Compound, Space group, Functional, Remark, Result
wurtzite aluminium phosphide, -, MACE-MPA-0 (machine-learned potential), -, VRH shear modulus G 43.05 GPa; Hill-averaged Young's modulus 111.7 GPa; elastic tensor component C11 152.6 GPa; elastic tensor component C12 69.24 GPa; elastic tensor component C13 50.71 GPa; elastic tensor component C33 180.5 GPa
TmNi2Si2, I4/mmm, GGA-PBE, doubtful, DOS within ~0.2 eV of EF 2.493 states/eV per atom; spin polarization near EF -72.83 %